DFT results

Q: What does r2SCAN give for an additional silver atom in the amorphous WN matrix (inserted into the largest voids, then relaxed, average over sites) (remark: a learned potential made the glass)?
A: The Bader charge of Ag at rest is 0.33 e, the volume assigned to silver at rest by Bader partitioning of the charge density is 15.0 Å^3, the magnetic moment of Ag at rest is 0.0 Bohr magnetons and the nearest-neighbor distance of Ag in the relaxed structure is 2.18 Å.

Q: What does PBE0-D3(BJ) give for the gas-phase reaction SnH3(iPr) → SnH4 + propene?
A: The modulus of the imaginary harmonic frequency of the transition structure is 1126 cm⁻¹, the breaking C-H bond length in the transition state is 1.728 Å, the breaking Sn-C bond length in the transition state is 2.449 Å and the forming Sn-H bond length in the transition state is 1.939 Å.